Calculated properties

compound & space group & system & theory & resistivity at 300 K [μΩ cm] \\
\hline
trigonal V$_{2}$W & P$\bar{3}$m1 & - & r²SCAN & 17.3 \\
hexagonal B$_{6}$MoV$_{2}$ & P6/mmm & - & GGA-PBEsol & 20.1 \\
hexagonal BaNi$_{3}$Zn$_{2}$ & P6/mmm & - & r²SCAN & 15.4 \\
tetragonal AgBaGe & P4/nmm & - & r²SCAN & 70.5 \\
orthorhombic HfN$_{4}$NbZr$_{2}$ & Pmm2 & - & GGA-PBEsol & 22.8 \\
orthorhombic AgMgSr$_{2}$ & Amm2 & lattice parameters set to Sr$_{2}$AgZn values & r²SCAN & 25.6 \\
tetragonal TeY & P4/nmm & lattice parameters set to ScTe values & GGA-PBEsol & 18.1 \\
hexagonal Ir$_{2}$Si$_{3}$Ti$_{3}$ & P$\bar{6}$2m & lattice parameters set to Ti$_{3}$Ir$_{2}$Ge$_{3}$ values & GGA-PBEsol & 62.3 \\
orthorhombic AgGeY$_{2}$ & Amm2 & - & r²SCAN & 43.0 \\
hexagonal Al$_{2}$CaPd$_{4}$Y & P$\bar{6}$m2 & - & GGA-PBEsol & 14.2 \\
tetragonal AlTi$_{3}$Zn$_{2}$ & P4/mmm & - & GGA-PBEsol & 27.0 \\
tetragonal BaCuMg & P4/nmm & - & r²SCAN & 29.2 \\
rhombohedral Ag$_{2}$AuSr & R3m & - & r²SCAN & 14.4 \\
tetragonal Au$_{4}$LaPd$_{2}$ & I4/mmm & - & GGA-PBEsol & 13.0 \\
Ti3TaIn2 & P4/mmm & - & r²SCAN & 37.0 \\
tetragonal As$_{2}$Cu$_{2}$K & I4/mmm & - & r²SCAN & 21.2 \\
SrMgCuZn & R3m & - & r²SCAN & 13.5 \\
Y3PdAl5 & P-62m & - & GGA-PBEsol & 24.5 \\
tetragonal GaPdRuTi & I$\bar{4}$m2 & - & GGA-PBEsol & 20.9 \\
ScRuCoP2 & I-4m2 & - & GGA-PBEsol & 19.2 \\
orthorhombic CoPtSi$_{2}$ & Pmc2$_{1}$ & - & GGA-PBEsol & 28.3 \\
tetragonal AsSc$_{2}$Se & P4/mmm & - & GGA-PBEsol & 19.4 \\
Ti5TaAl2C4 & P3m1 & - & GGA-PBEsol & 36.5 \\
tetragonal GePtZr$_{4}$ & I422 & - & r²SCAN & 93.2 \\